Simulation summary

At the PBEsol level, the band of the bend of OH bonded to Hf (the higher in wavenumber of 2 such; one mode per cell) at the reacting site after the step Hf-O-H* + SiMe3(NMe2) → Hf-O-SiMe3* + HNMe2 (earlier: HfCl4 binds at O-H and loses Cl as HCl, then H2O replaces the grafted group's Cl with OH, releasing HCl (three times)) on hydroxylated α-cristobalite SiO2(101) (single silanols, 4.9 OH/nm²) (1.6 nm² per periodic cell) (remark: not checked against measurements; another conformer than in r2SCAN+rVV10; a dipole slope is far from the other methods'; the product may have lower forms; less sure, as it couples to atoms that were held) shows an infrared intensity (per cell, field normal to the surface) of 3.1 km/mol. At the r2SCAN level, an O atom (bonded to 3 Ga; 2.47 Å from the defect) at interstitial H (charge -1; as H on metal; nearest metals Ga at 1.7 Å, Zn at 1.9 Å, Ga at 2.5 Å, Ga at 2.6 Å and Ga at 3.2 Å) in amorphous InGaZnO_x (In/Ga/Zn molar ratio 1/4/1) (remark: not checked against measurements; a learned potential made the glass; usually not the lowest form at this charge; without the cell's charged background, about 0.2 eV higher per unit of positive charge; with the core hole its sign may differ) shows an initial-state O 1s binding-energy shift (relative to its element's mean in the defect-free film) of -0.41 eV and an initial-state O 1s binding-energy shift (relative to the same atom without the defect) of -0.50 eV. According to LDA, wurtzite AlN with 8.33% Mg and 8.33% Zr on the cation sublattice (film orientation (0001), biaxial strain +3%, one Al40Mg4Zr4N48 SQS, switching path: uniform, via layered hexagonal) (remark: the same calculation in r2SCAN+rVV10 missed its lab check; real films switch at far lower fields) has an intrinsic coercive field from the path's steepest slope (forward) of 12.9 MV/cm and an intrinsic coercive field from the path's steepest slope (backward) of 13.0 MV/cm. At the PBEsol on rescaled r²SCAN geometries level, a freestanding (10-10) thin film (t = 1.14 nm) of trigonal Al3Cu2 in No. 164 (10 atomic layers thick, Al-terminated top and bottom, current in the [1-210] direction at 300 K) (remark: not checked against measurements) shows a ballistic conductance per width of 9.01 G₀/nm, a ballistic conductance per cross-sectional area of 0.615 ×10¹⁵ S/m², a ratio to the bulk's ballistic conductance per area of 1.06 and a ratio to the bulk's conductivity (at the same constant relaxation time) of 0.867.